| Crystal | Symmetry | Method | Remark | Energy of mixing from HfSnPtS6 and HfSnPtSe6 in the P312 structure [meV/atom] |
|---|---|---|---|---|
| PtSnHfSe3S3 | No. 1 | vdW-DF-cx | doubtful: it includes the strain energy of another functional's geometry | -3.518 |